{"compound": "VMoN2", "space_group": "P63/mmc", "system": "(11-20) surface, 4.2 Å film", "method": "DFT-PBE", "D(E) averaged from about 0.2 eV below to about 0.2 eV above EF [states/eV per atom]": 0.745}
{"compound": "(010) hafnium(IV) silicate surface", "space_group": "Cmmm, orthorhombic", "system": "film 6.6 angstroms in thickness", "method": "rSCAN", "remark": "doubtful: it includes the strain energy of another functional's geometry", "surface formation energy [J/m2]": 1.20}
{"compound": "(110) intermetallic ScAg2Al surface", "space_group": "Fm-3m, cubic", "system": "film 6.9 angstroms in thickness", "method": "DFT-PBEsol", "work function Φ [eV]": 4.05}
{"compound": "yttrium aluminum nitride (YAl2N3)", "space_group": "Cmc2_1, orthorhombic", "system": "(110) facet, film 10.0 angstroms in thickness", "method": "DFT-PBE", "remark": "doubtful: it includes the strain energy of another functional's geometry", "surface formation energy [J/m2]": 1.59}
{"compound": "zinc-blende AlAs", "space_group": "F-43m", "system": "(110) surface, 8.1 Å film", "method": "hybrid DFT (HSE06)", "calculated Eg^dir [eV]": 2.396, "observed": "bulk AlAs (F-43m): smallest direct gap 3.13 eV (Gamma-Gamma)"}
{"compound": "GeTi3O8", "space_group": "C222, orthorhombic", "system": "N-for-O substitution (site 1 of 3), x_N = 12.5%", "method": "DFT (LDA)", "M_tot per cell [μ_B]": 0.999, "maximum spin magnetic moment on a single atom [μ_B]": 0.231}
{"compound": "In3Al3P2Sb4", "space_group": "P3m1", "system": "neutral In vacancy (next to 3 P and 1 Sb), 36-atom cell", "method": "DFT-PBE", "average outward displacement of the defect's nearest neighbors [angstrom]": -0.169, "displacement d_max of the most displaced host atom [angstrom]": 0.383}
{"compound": "(11-20) SnPbSTe surface", "space_group": "R3m, rhombohedral", "system": "film 8.8 angstroms in thickness", "method": "HSE06@PBE", "calculated Eg^dir [eV]": 1.557}
{"compound": "intermetallic CoRhAg2Cu4", "space_group": "P4/nmm, tetragonal", "method": "DFT-PBEsol", "volumetric mass density [g cm⁻³]": 10.15, "mean nearest-neighbor separation [angstrom]": 2.580, "lattice parameter a [angstrom]": 3.899, "c-axis length [angstrom]": 13.60, "average distance between Rh and its 12 nearest neighbours [angstrom]": 2.657}
{"compound": "RuWO5", "space_group": "Amm2", "system": "(010) surface, 3.9 Å film", "method": "DFT-PBEsol", "surface formation energy [J/m2]": 0.60}
{"compound": "SiGe", "space_group": "Pmma, orthorhombic", "method": "DFT (r2SCAN)", "remark": "doubtful: it includes the strain energy of another functional's geometry", "enthalpy of formation [eV per atom]": 0.01}
{"compound": "CdSe", "space_group": "P4/nmm", "method": "PBE+D3(BJ)", "single-crystal elastic constant C44 [GPa]": 19.69}